[DFT (r2SCAN)] As2 O7 Pd2 (C2/m, monoclinic): average electron effective mass = 1.30 m_e
[DFT (r2SCAN)] Ga1 O3 Sb1 (Cc, monoclinic): average electron effective mass = 0.61 m_e
[r²SCAN+rVV10] Ba2 Cl1 I1 Se1 (P3m1, trigonal): average electron effective mass = 0.60 m_e
[r²SCAN+rVV10] CsKGa2Br8 (R-3): average electron effective mass = 0.56 m_e
[r²SCAN+rVV10] Cl7 In3 O1 (P3m1, trigonal): average electron effective mass = 0.40 m_e
[DFT (r2SCAN)] B2 Ba1 Mg1 O5 (P21/c, monoclinic): average electron effective mass = 0.54 m_e
[r²SCAN+U] Fe1 Ga1 O5 Sr2 (Cmc21, orthorhombic): average electron effective mass = 5.50 m_e
[r²SCAN+rVV10] Ag1 As5 Ba8 (I-4, tetragonal): average electron effective mass = 1.40 m_e
[DFT (r2SCAN)] F8 Sr2 Zr1 (C2/m, monoclinic): average electron effective mass = 21.00 m_e
[DFT (r2SCAN)] B3 H14 Li2 N1 (Pnma, orthorhombic): average electron effective mass = 1.60 m_e
[r²SCAN+rVV10] C12H10N2S6 (P-1, triclinic): average electron effective mass = 11.00 m_e
[DFT (r2SCAN)] Fe1 N1 O1 (I4/mmm, tetragonal): average electron effective mass = 3.90 m_e
[r²SCAN+rVV10] C10H8Cl2N2S2Si (P-1, triclinic): average electron effective mass = 4.00 m_e
[r²SCAN+rVV10] silver metaborate (C2/c, monoclinic): average electron effective mass = 0.72 m_e
[r²SCAN+rVV10] Cl8 Hf1 Sr2 (C2/m, monoclinic): average electron effective mass = 4.50 m_e
[DFT (r2SCAN)] Ba2V4Te3O18 (C2/c): average electron effective mass = 13.00 m_e